orthorhombic Ca2TaO3 (space group Immm, #71), at 8 GPa by DFT-r2SCAN -> theoretical Eg 0.00 eV
orthorhombic LiMgLa2Ru2Si4 (space group C222, #21), ε_biax = -1.5% in the (001) plane by DFT-HSE06 -> theoretical Eg 0.00 eV
Zr3O (space group P6322), +3% biaxial strain in the (11-20) plane by revTPSS -> mean density of states in a window of roughly ±0.2 eV centred on EF 0.749 states/eV per atom
monoclinic C7H4F2Se (space group P2_1/m, #11) by HISS+SOC -> theoretical Eg 2.24 eV
rhombohedral TiV3C3 (space group R3m, #160), ε_biax = +1.5% in the (0001) plane by CHGNet 0.3.0 (machine-learned potential) -> energy difference ΔE with respect to the unstrained lattice 4.617 meV per atom, avg. in-plane stress (+ = tension) 4.556 GPa
hexagonal SrAg2Ga3 (space group P6/mmm, #191) by DFT-PBEsol -> mean density of states in a window of roughly ±0.2 eV centred on EF 0.279 states/eV per atom
Fe2Ni7 (space group P-62m), -2.4% biaxial strain in the (10-10) plane by DFT-r2SCAN -> net magnetization 1.15 μB per atom
monoclinic Mg2HgZnSe3S (space group Cm, #8), at 4.5 GPa by DFT-HSE06 -> unit-cell parameter a 8.146 angstrom, b 8.181 angstrom, length of lattice vector c 6.953 angstrom, ρ_calc 5.146 g/cm^3, mean NN distance 2.400 angstrom, shortest Se–neighbor distance in the first coordination shell 2.416 angstrom
PtCu5Al4 (space group P3m1), -1.2% biaxial strain in the (0001) plane by DFT-r2SCAN -> out-of-plane strain ε⊥ for the (0001) orientation 0.827 %
rhombohedral Y3Mn3Zn2N2 (space group R-3m, #166) by DFT-HSE06 -> volume 17.7 A^3/atom
tetragonal MnPd2PtNi4 (space group P4/mmm, #123) by DFT-HSE06 -> mean density of states in a window of roughly ±0.2 eV centred on EF 0.276 states/eV per atom, DOS spin polarization near EF -5.23 %, highest spin magnetic moment among all atomic sites 4.140 μB
cubic Ir7Zn (space group Fm-3m, #225) by SevenNet-0 (machine-learned potential) -> formation energy from the elements -0.02 eV per atom
rhombohedral Pd6Te (space group R-3m, #166) by GFN1-xTB (tight binding) (remark: without LO-TO splitting) -> highest phonon wavenumber at q = 0 (without LO–TO splitting) 187 cm⁻¹
GeS2 (space group P3121) by DFT-r2SCAN -> theoretical Eg 2.22 eV [experiment: GeS2 (amorphous): optical gap = 3.15 eV]
tetragonal LaPtSn2Si (space group I4mm, #107), at the lattice parameters of LaPtGe2Si by OFR2 -> theoretical Eg 0.00 eV
cubic BaSrFeSbO6 (space group F-43m, #216) by mBEEF -> formation energy from the elements -2.36 eV per atom